Calculated properties

orthorhombic ordered Ta₀.₅Nb₀.₅Ni₂Ir (space group Amm2, #38); r²SCAN; bulk modulus K: 270 GPa